DFT results

- cubic Cs2RbIrCl6 (Fm-3m): r²SCAN+rVV10 1D u_rms(Cs) at 298 K 0.195 Å, 1D u_rms(Rb) at 298 K 0.133 Å, 1D u_rms(Ir) at 298 K 0.116 Å, 1D u_rms(Cl) at 298 K 0.250 Å
- tetragonal Sn3O4 (P42/mbc): r2SCAN meta-GGA 1D u_rms(Sn) at 298 K 0.099 Å, 1D u_rms(O) at 298 K 0.109 Å
- Sr2FeNbO6 (P21/c): r²SCAN+U 1D u_rms(Sr) at 298 K 0.086 Å, 1D u_rms(Fe) at 298 K 0.063 Å, 1D u_rms(Nb) at 298 K 0.057 Å, 1D u_rms(O) at 298 K 0.092 Å
- cubic Mn4Al13Si4 (F-43m): r2SCAN meta-GGA 1D u_rms(Mn) at 298 K 0.064 Å, 1D u_rms(Al) at 298 K 0.087 Å, 1D u_rms(Si) at 298 K 0.073 Å
- orthorhombic CsTlBr4 (P212121): r²SCAN+rVV10 1D u_rms(Cs) at 298 K 0.203 Å, 1D u_rms(Tl) at 298 K 0.179 Å, 1D u_rms(Br) at 298 K 0.197 Å
- cubic Cu3SbSe4 (P-43m): r2SCAN meta-GGA 1D u_rms(Cu) at 298 K 0.131 Å, 1D u_rms(Sb) at 298 K 0.103 Å, 1D u_rms(Se) at 298 K 0.109 Å
- tetragonal ZnIn2GeN4 (I-42m): r2SCAN meta-GGA 1D u_rms(Zn) at 298 K 0.077 Å, 1D u_rms(In) at 298 K 0.067 Å, 1D u_rms(Ge) at 298 K 0.059 Å, 1D u_rms(N) at 298 K 0.070 Å
- orthorhombic RuSbAs (Pmn21): r2SCAN meta-GGA 1D u_rms(Ru) at 298 K 0.055 Å, 1D u_rms(Sb) at 298 K 0.062 Å, 1D u_rms(As) at 298 K 0.063 Å
- monoclinic BiScSe3 (P21/m): r²SCAN+rVV10 1D u_rms(Bi) at 298 K 0.131 Å, 1D u_rms(Sc) at 298 K 0.107 Å, 1D u_rms(Se) at 298 K 0.110 Å
- orthorhombic Y3InS6 (Pnnm): r2SCAN meta-GGA 1D u_rms(Y) at 298 K 0.083 Å, 1D u_rms(In) at 298 K 0.095 Å, 1D u_rms(S) at 298 K 0.085 Å
- ScIn2CrO6 (R3): r²SCAN+U 1D u_rms(Sc) at 298 K 0.064 Å, 1D u_rms(In) at 298 K 0.063 Å, 1D u_rms(Cr) at 298 K 0.056 Å, 1D u_rms(O) at 298 K 0.072 Å
- monoclinic Gd3ONSe2 (C2/m): r2SCAN meta-GGA 1D u_rms(Gd) at 298 K 0.074 Å, 1D u_rms(O) at 298 K 0.081 Å, 1D u_rms(N) at 298 K 0.081 Å, 1D u_rms(Se) at 298 K 0.092 Å
- tetragonal LaCuOSe (P4/nmm): r2SCAN meta-GGA 1D u_rms(La) at 298 K 0.078 Å, 1D u_rms(Cu) at 298 K 0.156 Å, 1D u_rms(O) at 298 K 0.086 Å, 1D u_rms(Se) at 298 K 0.102 Å
- Mn3ZnC (Pm-3m): r2SCAN meta-GGA 1D u_rms(Mn) at 298 K 0.078 Å, 1D u_rms(Zn) at 298 K 0.083 Å, 1D u_rms(C) at 298 K 0.064 Å
- monoclinic V5S8 (C2/m): r2SCAN meta-GGA 1D u_rms(V) at 298 K 0.077 Å, 1D u_rms(S) at 298 K 0.077 Å
- langasite-type Ca3Al3NbSi2O14: r2SCAN meta-GGA 1D u_rms(Ca) at 298 K 0.097 Å, 1D u_rms(Al) at 298 K 0.074 Å, 1D u_rms(Nb) at 298 K 0.067 Å, 1D u_rms(Si) at 298 K 0.072 Å, 1D u_rms(O) at 298 K 0.093 Å
- Tm2Si2O7 (C2/m): r2SCAN meta-GGA 1D u_rms(Tm) at 298 K 0.065 Å, 1D u_rms(Si) at 298 K 0.062 Å, 1D u_rms(O) at 298 K 0.087 Å
- orthorhombic Sr2Ge (Pnma): r2SCAN meta-GGA 1D u_rms(Sr) at 298 K 0.128 Å, 1D u_rms(Ge) at 298 K 0.118 Å
- monoclinic Mg(VO)2(PO4)2 (P21/c): r²SCAN+U 1D u_rms(Mg) at 298 K 0.079 Å, 1D u_rms(V) at 298 K 0.064 Å, 1D u_rms(P) at 298 K 0.061 Å, 1D u_rms(O) at 298 K 0.086 Å
- monoclinic Mg3VO4 (P2/c): r²SCAN+U 1D u_rms(Mg) at 298 K 0.064 Å, 1D u_rms(V) at 298 K 0.055 Å, 1D u_rms(O) at 298 K 0.064 Å
- tetragonal BaAl2Te4 (P4/nbm): r²SCAN+rVV10 1D u_rms(Ba) at 298 K 0.131 Å, 1D u_rms(Al) at 298 K 0.117 Å, 1D u_rms(Te) at 298 K 0.118 Å
- Sr3In2P4 (Pnnm): r²SCAN+rVV10 1D u_rms(Sr) at 298 K 0.104 Å, 1D u_rms(In) at 298 K 0.093 Å, 1D u_rms(P) at 298 K 0.094 Å
- rhombohedral Y6SeO12 (R-3): r2SCAN meta-GGA 1D u_rms(Y) at 298 K 0.064 Å, 1D u_rms(Se) at 298 K 0.054 Å, 1D u_rms(O) at 298 K 0.075 Å
- hexagonal Ti2Si (P-62m): r2SCAN meta-GGA 1D u_rms(Ti) at 298 K 0.065 Å, 1D u_rms(Si) at 298 K 0.070 Å